Computed values

Calculations on the etch step (*O)2SiF2 + HF(g) + H2O(g) → (*O)SiF3 + *OH + H2O(g) (HF breaking the Si-O back bond, with H2O as the proton's relay; once the site has reacted with 1 HF) on a-SiO2 with a free-OH surface coverage of 1.4 groups/nm² (attack on the 1.60 Å bond of the Si with pre-reaction bonds to F (1.58, 1.58 Å) and O (1.59, 1.60 Å), in a cell of 1.45 nm²) with HSE06-D3(BJ)//r2SCAN+rVV10 (remark: r2SCAN+rVV10 missed its lab check on barriers; a higher saddle may lie on the way; one patch of a glass that a learned potential made; one site of one small amorphous model; the saddle covers only a later part of the step; the saddle may be that of another motion; the surface is metastable, as it has a lower form) yield an Ea (from the adsorbed state) of 0.49 eV and a ΔETS vs. isolated reactants of -0.65 eV.

With r2SCAN+rVV10, we obtain for the etch step (*C)3CH + Br(g) → (*C)3C• + HBr(g) (Br• taking H) on diamond(111) with every top-layer C capped by a single H (0.88 nm^2 surface supercell) (remark: this method missed its lab check on barriers; no saddle was found; semilocal DFT tends to lower or remove radicals' barriers; the gas has taken charge in one state, which semilocal DFT tends to put too low) an Ea from the adsorbed state of 1.41 eV.

With RPBE//r2SCAN+rVV10, we obtain for the reaction ZnEt2 → ZnEt* + Et* (dissociative adsorption) on bare rutile TiO2(110) (1.15 nm² cell) (remark: r2SCAN+rVV10 missed its lab check on barriers; sensitive to the slab's thickness) an Ea from the adsorbed state of 0.23 eV, an energy of the transition state above the separated reactants of 0.77 eV, a reverse barrier height Eb,rev of 0.41 eV and an energetic span δE, max(Ej − Ei) with state j after state i of 0.77 eV.

With RPBE//r2SCAN+rVV10, we obtain for the etch step *GaF + HF(g) → *GaF-F + H (on 1 As) (HF splitting its H-F bond; once the site has reacted with 1 HF) on bare (110) surface of GaAs (supercell cross-section 1.35 nm²) (remark: not checked against measurements; a higher saddle may lie on the way; the saddle covers only a later part of the step) an Ea (from the adsorbed state) of 0.69 eV and a ΔETS vs. isolated reactants of 0.26 eV.

With r2SCAN+rVV10, we obtain for the etch step (*Si)GeF3 + HF(g) + H2O(g) → *SiH + GeF4(g) + H2O(g) (HF breaking the last Ge-Si back bond, with H2O as the proton's relay; once the site has reacted with 2 HF) on Si0.5Ge0.5(100)-(2×1), with one H on each dimer atom (at the Ge that starts bonded to F at 1.73, F at 1.75, F at 1.75 and Si at 2.39 Å, whose 2.39 Å bond breaks, 1.22 nm² cell) (remark: this method missed its lab check on barriers; a lower path may exist; one random arrangement of the alloy) an Ea (from the adsorbed state) of 2.25 eV and a ΔETS vs. isolated reactants of 1.19 eV.

Calculations on the reaction H2(g) + Cl* → H* + HCl(g) (exchange with a surface group; the molecule's H atom bonds to the surface group's Cl atom, and the rest of the molecule stays on the surface) at a surface Al atom on otherwise bare AlN(11-20) surface (H adsorbed on a neighboring N atom, simulation cell of 1.07 nm²) with rev-vdW-DF2//r2SCAN+rVV10 (remark: not checked against measurements; no saddle was found) yield an activation energy Ea measured from the adsorbed state of 2.03 eV.

With HSE06-D3(BJ)//r2SCAN+rVV10 with a ωB97M-V cluster correction, we obtain for the etch step (*N)Si(OH)3 + H2O(g) → *NH + Si(OH)4(g) (H2O breaking the last Si-N back bond, with a neighbouring group of the surface as the proton's relay; once the site has reacted with 2 H2O) on β-Si3N4(0001) slab capped with 6.0 OH/nm² and 6.0 NH/nm² (supercell cross-section 1.50 nm²) (remark: r2SCAN+rVV10 missed its lab check on barriers; the reference surface relaxed to a lower form; the surface is metastable, as it has a lower form) an Ea (from the adsorbed state) of 1.89 eV, a ΔETS vs. isolated reactants of 1.29 eV and a ΔE‡_rev (adsorbed products → TS) of 2.00 eV.

Calculations on the ligand transfer F* + AlH(CH3)2 → H* + AlF(CH3)2, which hands H to a top Zr atom (originally bonded to 5 F and 3 O) on fluorinated (-111)-oriented slab of monoclinic ZrO2 with 18.0 × 10¹⁴ fluorine atoms per cm² (1.33 nm^2 surface supercell) with ωB97M-V//r2SCAN+rVV10 (remark: r2SCAN+rVV10 missed its lab check on barriers; a higher saddle may lie on the way; a lower path may exist; the saddle may be that of another motion; the starting site has a lower form; the surface is metastable, as it has a lower form) yield an Ea from the adsorbed state of 0.81 eV, a ΔETS (relative to the separated reactants) of -0.89 eV and a barrier for the reverse step, starting from the adsorbed products of 0.23 eV.

Calculations on the etch step (*Ge)3GeBr + HF(g) → (*Ge)2GeBrF + *GeH (HF breaking the Ge-Ge back bond) on bromine-terminated germanium (111) with one Ge-Br bond per top-layer atom (supercell cross-section 1.25 nm²) with HSE06-D3(BJ)//r2SCAN+rVV10 (remark: r2SCAN+rVV10 missed its lab check on barriers; a higher saddle may lie on the way; other bonds change too) yield an Ea (from the adsorbed state) of 2.98 eV, a ΔETS vs. isolated reactants of 2.80 eV and an overall barrier height (largest energy of any state relative to any preceding state) of 2.98 eV.

Calculations on the reaction NH2* + MeOH → OMe* + NH3 (surface group's replacement) on amorphous Si2N2O with 1.7 NH2, 3.4 OH and 3.4 NH per nm² (1.18 nm² cell) with RPBE//r2SCAN+rVV10 (remark: not checked against measurements; a more strongly bound state lies off this path; its edge-sharing tetrahedra may be unusually reactive; one patch of a glass that a learned potential made; the gas binds more strongly elsewhere, from where a barrier would be higher) yield an activation energy Ea measured from the adsorbed state of 1.42 eV.

Calculations on the reaction Al-O + H2 → Al-H + H-O of one molecule with one Al-O bond in non-crystalline LaAlO3 (scission of one typical 1.81 Å bond, first shell of attacked Al: 5 O, of departing O: 2 Al + 1 La, O-centered angles involving this bond 114° and 125°) with r2SCAN on r2SCAN+rVV10 geometries (remark: barely checked against measurements; a learned potential made the glass; other bonds change too; probably about 0.2 eV too low, to judge by coupled cluster on molecules; the search is unsure in glasses with a metal; includes the molecule's move from another atom, where it may react more easily; the attacked bond doesn't fully break) yield a ΔE‡ relative to the molecule's lowest minimum beside the bond of 1.54 eV.

With HSE06-D3(BJ)//r2SCAN+rVV10, we obtain for the etch step (*Si)2(*SiF)SiF → the surface without it + SiF2(g) (SiF2 leaving, with its neighbour's F; biaxially strained by +2%) on Si(100)(2×1) with two F atoms per dimer (one on each Si) (supercell cross-section 1.23 nm²) (remark: r2SCAN+rVV10 missed its lab check on barriers; for the first to leave a perfect terrace) an activation energy Ea of 4.78 eV, a reverse barrier from an intermediate of 0.55 eV and an overall activation barrier including desorption (largest uphill energy difference from any state to a later one) of 5.23 eV.

With RPBE//r2SCAN+rVV10, we obtain for the reaction H2(g) + CH3* → H* + CH4(g) (exchange with a surface group; the molecule's H atom bonds to the surface group's C atom, and the rest of the molecule stays on the surface) at a surface Al atom on otherwise adsorbate-free AlAs(110) surface (adjacent As-H group, surface supercell of 1.36 nm²) (remark: not checked against measurements) an Ea from the adsorbed state of 1.24 eV, an energy of the transition state above the separated reactants of 1.30 eV, a ΔE‡_rev (adsorbed products) of 1.23 eV and an overall barrier height, largest energy difference between any state and a later, higher one, counting desorption of 1.30 eV.

With r2SCAN+rVV10, we obtain for the reaction N2H4 → NH2* + NH2* (dissociative adsorption) on Cu(111) clean surface (periodic surface cell, 0.88 nm²) (remark: this method missed its lab check on barriers) an Ea from the adsorbed state of 0.88 eV, an energy of the transition state above the separated reactants of -0.11 eV, a reverse barrier height Eb,rev of 2.00 eV and an energetic span δE, max(Ej − Ei) with state j after state i of 0.88 eV.

With RPBE//r2SCAN+rVV10, we obtain for the ligand transfer F* + WCl6 → Cl* + WFCl5, which hands Cl to a top Li atom (originally bonded to 5 F) on LiF(100) surface (1.18 nm^2 surface supercell) (remark: r2SCAN+rVV10 missed its lab check on barriers; a higher saddle may lie on the way; a lower path may exist) an Ea from the adsorbed state of 1.50 eV, a ΔETS (relative to the separated reactants) of 1.78 eV, a barrier for the reverse step, starting from the adsorbed products of 1.32 eV and a maximum energy climb along the path through desorption, from any state to a later one of 1.78 eV.

With r2SCAN+rVV10, we obtain for the reaction Si-Si + HBr → Si-Br + H-Si of one molecule with one Si-Si bond in glassy SiO_x at x = 1.75 (Si40O70 structural model) (bond with the minimum transition-state energy among those sampled) (remark: barely checked against measurements; the glass is a bond-switching model; probably about 0.2 eV too low, to judge by coupled cluster on molecules) a ΔE‡ relative to the molecule's lowest minimum beside the bond of 1.18 eV.

Calculations on the reaction Si-H + NH3 → Si-NH2 + H2 of one molecule with one Si-H bond in H12Si108 model of a-Si:H with 10% H (reacting bond 1.5 Å long, chosen for a low transition-state energy, attacked atom Si bonded to H (1.50 Å) and three Si (2.32, 2.36, 2.37 Å), leaving atom H bonded to 1 Si) with r2SCAN+rVV10 (remark: barely checked against measurements; a learned potential made the glass; probably about 0.2 eV too low, to judge by coupled cluster on molecules; the highest of 2 saddles) yield a ΔE‡ relative to the molecule's lowest minimum beside the bond of 0.81 eV.

With r2SCAN+rVV10, we obtain for the reaction Ca-O + NH3 → Ca-NH2 + H-O of one molecule with one Ca-O bond in non-crystalline CaMgSi2O6 (scissile Ca–O bond of 2.31 Å, picked for low TS and product energy, attacked Ca bound to 6 O, leaving O bound to 1 Si and 2 Ca at angles of 108° and 132° to the bond) (remark: barely checked against measurements; a learned potential made the glass; other bonds change too; probably about 0.2 eV too low, to judge by coupled cluster on molecules; the search is unsure in glasses with a metal; includes the molecule's move from another atom, where it may react more easily; the attacked bond doesn't fully break) a ΔE‡ relative to the molecule's lowest minimum beside the bond of 1.09 eV.

Calculations on the reaction O-Hf(C5H5)(NMe2)2* + H2O → O-Hf(C5H5)(NMe2)(OH)* + HNMe2 (co-reactant's ligand exchange; following O-H* + HfCp(NMe2)3 → O-Hf(C5H5)(NMe2)2* + HNMe2; the grafted Hf is bonded to two O of the surface) on a-InGaZnO4 surface, OH coverage 6.9 nm⁻² (periodic surface cell, 1.16 nm²) with RPBE//r2SCAN+rVV10 (remark: r2SCAN+rVV10 missed its lab check on barriers; a higher saddle may lie on the way; a lower path may exist; one patch of a glass that a learned potential made; the saddle may be that of another motion) yield an Ea from the adsorbed state of 0.40 eV, an energy of the transition state above the separated reactants of 0.12 eV and a ΔE‡_rev (adsorbed products) of 0.68 eV.

With rev-vdW-DF2 on r2SCAN+rVV10 geometries, we obtain for the reaction Si-O + HBr → Si-Br + H-O of one molecule with one Si-O bond in fluorosilicate glass (SiOF) with 7% F (modelled as Si36F8O68) (at the bond with the lowest transition state found) (remark: barely checked against measurements; the glass is a bond-switching model; probably about 0.2 eV too low, to judge by coupled cluster on molecules) a ΔE‡ relative to the molecule's lowest minimum beside the bond of 1.22 eV.

Calculations on the reaction C2H5* → H* + C2H4(g) (β-hydride elimination; the group's β H atom goes to the Si atom that bore the alkyl) at the two atoms of one dimer (Si-C2H5 and Si-H) on otherwise H-saturated 3C-SiC(001)-2×1 slab (periodic surface cell, 1.52 nm²) with HSE06-D3(BJ)//r2SCAN+rVV10 (remark: not checked against measurements; a lower path may exist; other bonds change too) yield an energy barrier of 3.67 eV and a ΔE‡_rev (adsorbed products) of 0.68 eV.

With r2SCAN+rVV10, we obtain for the reaction C2H5* + H* → C2H6(g) (recombinative desorption) at the two atoms of one dimer (Ga-C2H5 and P-H) on otherwise clean GaP(001)-2×4 with mixed dimers (slab area 2.36 nm² per cell) (remark: this method missed its lab check on barriers; a higher saddle may lie on the way; the surface rearranged as it relaxed) an energy barrier of 1.54 eV and a ΔE‡_rev (adsorbed products → TS) of 1.55 eV.

With r2SCAN+rVV10, we obtain for the etch step *ReO3 + *Cl → ReO3Cl(g) (the Re is an adatom, and takes Cl from the terrace) on Re(0001) with a terrace Cl coverage of 5.7 nm⁻² (1.05 nm^2 surface supercell) (remark: not checked against measurements; a higher saddle may lie on the way) a reaction barrier of 1.54 eV, a barrier for the reverse step, starting from the adsorbed products of 0.65 eV and a maximum energy climb along the path through desorption, from any state to a later one of 4.05 eV.

Calculations on the etch step CF3I(g) → CF3 (on 1 S) + I (on 1 Zn) (CF3I breaking its C-I bond) on bare zinc-blende ZnS(110) (1.22 nm² cell) with r2SCAN+rVV10 (remark: not checked against measurements) yield an Ea from the adsorbed state of 1.93 eV, a ΔETS (relative to the separated reactants) of 1.35 eV, a transition-state energy relative to the final state, ETS − EFS of 2.35 eV and a highest overall barrier between any state and a later state on the energy profile of 1.93 eV.

With rev-vdW-DF2//r2SCAN+rVV10, we obtain for the reaction Ga(CH3)3(g) + H* → Ga(CH3)2* + CH4(g) (exchange with a surface group; the molecule's C atom bonds to the surface group's H atom, and the rest of the molecule stays on the surface) at a surface In atom on H-covered InN(0001) (H on three top atoms in four, 1.30 nm² cell) (remark: not checked against measurements; the barrier may be largely the molecule's release from another site) an Ea from the adsorbed state of 1.11 eV, an energy of the transition state above the separated reactants of 0.27 eV and a ΔE‡_rev (adsorbed products) of 1.84 eV.

With rev-vdW-DF2//r2SCAN+rVV10, we obtain for the ligand transfer F* + SiHCl(CH3)2 → Cl* + SiHF(CH3)2, which hands Cl to a top Pb atom (originally bonded to 7 F) on β-PbF2 (111) surface (1.35 nm^2 surface supercell) (remark: r2SCAN+rVV10 missed its lab check on barriers) an Ea from the adsorbed state of 0.48 eV and a ΔETS (relative to the separated reactants) of 0.11 eV.

Calculations on the ligand transfer O* + SiF4 → O-SiF3* + F*, which hands F to a top In atom (originally bonded to 5 O) on bare bixbyite In2O3(111) (1.78 nm² cell) with HSE06-D3(BJ)//r2SCAN+rVV10 (remark: not checked against measurements; a higher saddle may lie on the way; the ligand ends on another atom; the saddle covers only a later part of the step) yield an Ea from the adsorbed state of 0.56 eV and a ΔETS (relative to the separated reactants) of -0.73 eV.

With rev-vdW-DF2 on r2SCAN+rVV10 geometries, we obtain for the reaction Si-O + NH3 → Si-NH2 + H-O of one molecule with one Si-O bond in non-crystalline Hf2Si2O5N2 (1.59 Å Si–O bond, the one site taken for a low TS, attacked Si neighbours 3 O and 1 N, leaving O neighbours 1 Si and 1 Hf, 132° to the bond) (remark: barely checked against measurements; a learned potential made the glass; other bonds change too; probably about 0.2 eV too low, to judge by coupled cluster on molecules; the search is unsure in glasses with a metal; the highest of 3 saddles; includes the molecule's move from another atom, where it may react more easily) a ΔE‡ relative to the molecule's lowest minimum beside the bond of 1.77 eV.

With rev-vdW-DF2//r2SCAN+rVV10, we obtain for the reaction O-H* + O-Ti(OiPr)3* → (O)2Ti(OiPr)2* + iPrOH (later ligand exchange; following O-H* + Ti(OiPr)4 → O-Ti(OiPr)3* + iPrOH; the grafted Ti is bonded to two O and one OH of the surface) on amorphous Ta2O5 with 4.7 OH per nm² (1.27 nm² cell) (remark: r2SCAN+rVV10 missed its lab check on barriers; one patch of a glass that a learned potential made) an activation barrier from the start of the path of 0.16 eV and a ΔE‡_rev (adsorbed products) of 0.12 eV.

Calculations on the reaction O-SnMe3* + H2O → O-SnMe2(OH)* + CH4 (co-reactant's ligand exchange; following O-H* + SnMe4 → O-SnMe3* + CH4; the grafted Sn is bonded to one O of the surface) on β-phase Ga2O3(010) surface after hydroxylation, with areal densities of 5.8 nm⁻² for terminal OH and 5.8 nm⁻² for bridging OH (periodic surface cell, 1.37 nm²) with rev-vdW-DF2//r2SCAN+rVV10 (remark: r2SCAN+rVV10 missed its lab check on barriers) yield an Ea from the adsorbed state of 1.36 eV, an energy of the transition state above the separated reactants of 0.53 eV and a ΔE‡_rev (adsorbed products) of 1.59 eV.

With r2SCAN+rVV10, we obtain for the reaction O-H* + (O)2ZrCl2* → (O)3ZrCl* + HCl (later ligand exchange; following O-H* + ZrCl4 → O-ZrCl3* + HCl and then O-H* + O-ZrCl3* → (O)2ZrCl2* + HCl; the grafted Zr is bonded to two O and one OH of the surface) on (0001)-oriented α-Al2O3 with a hydroxylated surface, 15.3 bridge-bonded OH per nm² (periodic surface cell, 1.37 nm²) (remark: this method missed its lab check on barriers; a higher saddle may lie on the way; other bonds change too; the products lie above the transition state; the saddle covers only part of the step) an energy barrier of 1.21 eV and an overall barrier height, largest energy difference between any state and a later, higher one, counting desorption of 1.59 eV.

Calculations on the ligand transfer F* + GeCl4 → Cl* + GeFCl3, which hands Cl to a top Al atom (originally bonded to 4 F and 2 O) on non-crystalline AlOF (1.39 nm^2 surface supercell) with ωB97M-V//r2SCAN+rVV10 (remark: r2SCAN+rVV10 missed its lab check on barriers; one site of one small amorphous model; the starting site has a lower form) yield an Ea from the adsorbed state of 0.92 eV, a ΔETS (relative to the separated reactants) of 0.36 eV, a barrier for the reverse step, starting from the adsorbed products of 0.97 eV and a maximum energy climb along the path through desorption, from any state to a later one of 0.99 eV.